r²SCAN gives HfIn6La2Zn3 (C2/m) a density ρ of 7.973 g/cm³, a ⟨dNN⟩ of 3.060 Å, an a-axis lattice constant of 11.21 Å, a unit-cell parameter b of 6.384 Å, a unit-cell parameter c of 7.806 Å and a lattice angle β of the conventional cell of 90.79 degrees. GGA-PBEsol predicts that GeO4Si (P1) ((100) biaxial strain, ε∥ = +1%, ε⊥ = 0) (remark: without LO-TO splitting) has a top zone-centre optical mode of 1086 cm^-1. MACE-MPA-0 (machine-learned potential) predicts that AsGa4P3 (R-3m) (fixed In4P3As cell) has a wavenumber of the lowest-lying optical phonon at the Brillouin zone centre (negative if imaginary) of -107.0 cm^-1. GGA-PBEsol gives Au2ZnSnSeTe3 (Cm) (remark: without LO-TO splitting) a top zone-centre optical mode of 190 cm^-1.